SevenNet-l3i5 (machine-learned potential) run on WSe3 (space group P4/nmm) finished: E − E(P4/ncc) = 180.1 meV/atom